Simulation summary

Calculations on the complex formed by a Mn interstitial defect and Au at a substitutional site in diamond cubic Si (Fd-3m) (charge -1, spin 5/2, about C3v symmetry, nucleus: Si with 4 Si at 2.36 Å, 4.51 Å from the atom with the most spin, mean of 3 alike) with DFT-HSE06 (remark: sensitive to the k-mesh) yield a Voronoi spin population of the atom of 0.006 electrons, a s-projected spin magnetization within the atom's PAW sphere of 0.001 electrons, a p-orbital spin population in the atom's PAW sphere of 0.001 electrons and a d-projected spin magnetization within the atom's PAW sphere of 0.001 electrons. With r²SCAN on HSE06 geometries, we obtain for Y on Hf's site next to interstitial H in monoclinic HfO2 (P21/c) (charge -1, spin 1/2, about C1 symmetry, nucleus: Hf with 7 O at 2.12 to 2.24 Å and 1 H at 2.33 Å, with the most spin) (remark: this charge is never the stable one) a Voronoi spin population of the atom of 0.286 electrons. With DFT-HSE06, we obtain for a W interstitial defect in cubic GaAs (charge +2, spin 1, about C3v symmetry, nucleus: Ga with 4 As at 2.44 to 2.50 Å, 4.69 Å from the atom with the most spin, mean of 3 alike) a Voronoi spin population of the atom of -0.001 electrons, a s-projected spin magnetization within the atom's PAW sphere of -0.001 electrons, a p-orbital spin population in the atom's PAW sphere of -0.004 electrons and a d-projected spin magnetization within the atom's PAW sphere of 0.002 electrons. Calculations on the complex formed by a Ti atom occupying a Zr lattice site and a N atom occupying an O lattice site in monoclinic ZrO2 (P21/c) (charge +2, spin 1/2, on the O site with 3 Zr at a mean 2.09 Å, about C1 symmetry, nucleus: Zr with 7 O at 2.07 to 2.28 Å, 3.12 Å from the atom with the most spin) with PBEsol on HSE06 geometries yield a Voronoi spin population of the atom of 0.009 electrons. Calculations on a Ta atom occupying a Hf lattice site in HfZrO4 (Pc) (polar orthorhombic phase, Hf and Zr in alternate (001) planes, charge 0, spin 1/2, about C1 symmetry, nucleus: Ta with 7 O at 2.03 to 2.27 Å, part of the defect and with the most spin) with PBEsol on HSE06 geometries yield a Voronoi spin population of the atom of 0.550 electrons. With r²SCAN on HSE06 geometries, we obtain for the complex formed by a vacancy on the C sublattice and a vanadium atom occupying a Si lattice site in 4H-SiC (4H polytype, charge -2, spin 1/2, on the hexagonal site of C and the quasi-cubic site of Si, about Cs symmetry, nucleus: Si with 4 C at 1.85 to 1.90 Å, 2.99 Å from the atom with the most spin, mean of 2 alike) a Voronoi spin population of the atom of 0.006 electrons. Calculations on the complex formed by a monovacancy and In at a substitutional site in Ge-I (at the measured lattice, charge 0, spin 1/2, about C2h symmetry, nucleus: Ge with 4 Ge at 2.44 to 2.45 Å, 4.13 Å from the atom with the most spin, mean of 4 alike) with DD-PBE0 on HSE06 geometries (remark: probably depends on the cell's size; sensitive to the k-mesh) yield a Voronoi spin population of the atom of 0.014 electrons. With DD-PBE0 on HSE06 geometries, we obtain for the complex formed by a vacancy on the Y sublattice and a F atom occupying an O lattice site in cubic Y2O3 (charge -1, spin 1/2, on the Y site with 6 O at a mean 2.28 Å, about C1 symmetry, nucleus: Y with 6 O at 2.11 to 2.40 Å, 2.4 Å from the atom with the most spin) (remark: this charge is never the stable one) a Voronoi spin population of the atom of -0.005 electrons.